{"formula": "Sn2Se3", "sg": "R-3c, #167", "case": "(0001) surface plane, 6.5 Å thick film", "xc": "HSE06", "remark": "doubtful: this k-mesh is coarse for a metal", "ionisation energy [eV]": 5.35}
{"formula": "BiSeBr", "case": "As_Se in a sheet, substitution level 1/12", "xc": "HSE06", "remark": "doubtful", "ionisation energy [eV]": 6.50}
{"formula": "TiMnO4", "sg": "I-4m2, #119", "case": "(100) surface plane, 7.4 Å thick film", "xc": "PBEsol", "ionisation energy [eV]": 6.18}
{"formula": "K2CdSnS4", "sg": "C2", "case": "(100) surface, 14.2 Å film", "xc": "mBEEF", "ionisation energy [eV]": 6.11}
{"formula": "ZnInAsTe", "sg": "R3m, #160", "case": "(11-20) surface plane, 8.6 Å thick film", "xc": "LDA", "ionisation energy [eV]": 5.21}
{"formula": "WO2Cl2", "sg": "Cc, #9", "case": "free-standing 2D crystal, 1-layer", "xc": "rVV10", "ionisation energy [eV]": 8.12}
{"formula": "In3AlN4", "sg": "R-3m, #166", "case": "(11-20) surface plane, 8.0 Å thick film", "xc": "HSE06", "ionisation energy [eV]": 4.93}
{"formula": "Ca2MgSbBi", "sg": "Cmc2_1, #36", "case": "(010) surface plane, 8.7 Å thick film", "xc": "optB88-vdW", "ionisation energy [eV]": 3.09}
{"formula": "ScWN3", "sg": "P21/m", "case": "(001) surface, 7.5 Å film", "xc": "LDA", "ionisation energy [eV]": 5.73}
{"formula": "vacancy-ordered double perovskite Cs2TeBr6", "sg": "Fm-3m", "case": "(111) surface, 12.6 Å film", "xc": "r2SCAN", "ionisation energy [eV]": 6.15}
{"formula": "TlCdAsBr6", "sg": "P312, #149", "case": "(11-20) surface plane, 10.4 Å thick film", "xc": "HSE06", "ionisation energy [eV]": 7.10}
{"formula": "CdZn4Se2Te3", "sg": "R3m, #160", "case": "(11-20) surface plane, 8.4 Å thick film", "xc": "LDA", "ionisation energy [eV]": 5.51}
{"formula": "Cd4HgS4Te", "sg": "Cm, #8", "case": "(010) surface plane, 8.4 Å thick film", "xc": "r²SCAN+rVV10", "ionisation energy [eV]": 5.92}
{"formula": "HfZrS2Se2", "sg": "Cm, #8", "case": "free-standing 2D crystal, 2-layer-thick film", "xc": "r²SCAN+D3(BJ)", "remark": "doubtful", "ionisation energy [eV]": 6.15}
{"formula": "NaZr2AsTe2", "sg": "R-3m, #166", "case": "(11-20) surface plane, 4.0 Å thick film", "xc": "r²SCAN+SOC", "ionisation energy [eV]": 4.18}
{"formula": "CdGeTeO6", "sg": "P312", "case": "(11-20) surface, 5.1 Å film", "xc": "r²SCAN+rVV10", "ionisation energy [eV]": 7.71}